1. CsYTlInI6 [R3]: r2SCAN formation enthalpy -1.40 eV per atom
2. Cs₂NaAlF₆ [Fm-3m]: GW (G₀W₀@PBE) calculated energy gap 10.46 eV
3. YZn2Ga [Amm2]: HSE06 calculated energy gap 0.00 eV
4. ZrNiCuAl [F-43m], ε_biax = -0.75% in the (001) plane: r2SCAN (remark: without LO-TO splitting) highest phonon wavenumber at q = 0 (without LO–TO splitting) 287 cm-1
5. A15 Nb₃Ge, -1.5% [001] uniaxial strain: WC density of states within about 0.2 eV of the Fermi energy 1.357 states/eV per atom, strain energy Es 2.113 meV/atom, σ (uniaxial, tension positive) -3.590 GPa
6. TaO [P4/nmm], uniaxially strained by +2.4% along [001], zero transverse strain: HSE06 density of states within about 0.2 eV of the Fermi energy 0.542 states/eV per atom, mean Fermi velocity ⟨vF⟩ 4.374 10⁵ m/s
7. YTiNi₄Ga₂ [P-6m2], in the unit cell of YScNi₄Ga₂: AM05 density of states within about 0.2 eV of the Fermi energy 0.766 states/eV per atom
8. PtClBr₃ [Cc]: rVV10 formation enthalpy -0.57 eV per atom
9. Sc2ZrIn [P4/mmm], +1% biaxial strain in the (001) plane: r2SCAN (remark: without LO-TO splitting) highest phonon wavenumber at q = 0 (without LO–TO splitting) 213 cm-1
10. ordered Mg₀.₇₅Zn₀.₂₅Se [Cmmm]: PBEsol isotropic shear modulus μ (Hill approximation) 39.05 GPa, Young's modulus (Voigt–Reuss–Hill average) 98.31 GPa, polycrystalline Poisson's ratio ν (Hill average) 0.259, longitudinal wave velocity of the polycrystalline aggregate 5.018 km s⁻¹, S-wave velocity of the polycrystalline material 2.862 km s⁻¹
11. ordered SnS₀.₂₅Se₀.₇₅ [R-3m]: HSE06 formation enthalpy -0.38 eV per atom
12. LiIrS₂ [P-3m1]: r2SCAN (remark: without LO-TO splitting) highest phonon wavenumber at q = 0 (without LO–TO splitting) 344 cm-1
13. Ba₃GeS₄O [R3m]: WC calculated energy gap 2.59 eV; vs measured: Ba3GeS4O (orthorhombic): band gap = 3.63 eV
14. Rh₃Sn [I4/mmm], ε_biax = -2% in the (100) plane: r2SCAN+SOC density of states within about 0.2 eV of the Fermi energy 1.266 states/eV per atom, mean Fermi velocity ⟨vF⟩ 2.009 10⁵ m/s
15. Ba₂IrZnO₆ [Fm-3m], ε_biax = +1% in the (001) plane: vdW-DF-cx (remark: not the ground state) net spin moment 0.26 Bohr magnetons per atom
16. VPt3 [Pm-3m], +3% uniaxial strain along [001]: r2SCAN (remark: without LO-TO splitting) highest phonon wavenumber at q = 0 (without LO–TO splitting) 185 cm-1